Zr4Zn2N (space group Fd-3m)
functional: r2SCAN+rVV10
net spin moment: 0.0 μB/atom

tetragonal FeMnCaGe2 (space group P4/nmm)
functional: DFT (r2SCAN)
net spin moment: 0.0 μB/atom

rhombohedral InPd4Mn2Sb (space group R-3m)
functional: DFT (r2SCAN)
net spin moment: 1.1 μB/atom

monoclinic Re3RbAs2 (space group C2/m)
functional: DFT (PBEsol)
net spin moment: 0.0 μB/atom

tetragonal K4SiSe4 (space group P42/nmc)
functional: r2SCAN+rVV10
net spin moment: 0.0 μB/atom

cubic Pt3Li3As2 (space group I213)
functional: DFT (r2SCAN)
net spin moment: 0.0 μB/atom

monazite-type LaAsO4 (space group P21/c)
functional: hybrid DFT (HSE06)
net spin moment: 0.0 μB/atom

tetragonal In2CuAgSe4 (space group I-4)
functional: r2SCAN+rVV10
net spin moment: 0.0 μB/atom

tetragonal Al4CON2 (space group I-42m)
functional: r2SCAN+rVV10
net spin moment: 0.0 μB/atom

orthorhombic Nb2ZrB4 (space group Immm)
functional: DFT (r2SCAN)
net spin moment: 0.0 μB/atom

rhombohedral HgBaO2 (space group R-3m)
functional: r2SCAN+rVV10
net spin moment: 0.0 μB/atom

rhombohedral GeAs2Se4 (space group R-3m)
functional: vdW-DF-cx
net spin moment: 0.0 μB/atom

tetragonal Zn2Ni9Y (space group P4/mbm)
functional: DFT (r2SCAN)
remark: the magnetic order is undecided
net spin moment: 0.4 μB/atom

monoclinic NbPrSrBaO6 (space group P21)
functional: r2SCAN+rVV10
remark: 4f moments left out
net spin moment: 0.0 μB/atom

Ni4Cu3 (space group R-3m)
functional: DFT (r2SCAN)
remark: the magnetic order is undecided
net spin moment: 0.0 μB/atom

HfTiO4 (space group P-1)
functional: DFT (r2SCAN)
net spin moment: 0.0 μB/atom

monoclinic bismuth(III) arsenate (BiAsO4) (space group C2/c)
functional: DFT (r2SCAN)
net spin moment: 0.0 μB/atom

orthorhombic InB3O6 (space group Ibam)
functional: DFT (r2SCAN)
net spin moment: 0.0 μB/atom

monoclinic Ho6P5 (space group C2/m)
functional: DFT (r2SCAN)
remark: 4f moments left out
net spin moment: 0.0 μB/atom

tetragonal ZnLa2BaS5 (space group I4/mcm)
functional: DFT (r2SCAN)
net spin moment: 0.0 μB/atom

hexagonal Zr2ScN (space group P63/mmc)
functional: DFT (PBEsol)
remark: the magnetic order is undecided
net spin moment: 0.1 μB/atom

rocksalt titanium(II) oxide
functional: DFT (r2SCAN)
net spin moment: 0.0 μB/atom

monoclinic Ca2P6O17 (space group P21)
functional: r2SCAN+rVV10
net spin moment: 0.0 μB/atom

TlNbOBr4 (space group C2)
functional: r2SCAN+rVV10
net spin moment: 0.0 μB/atom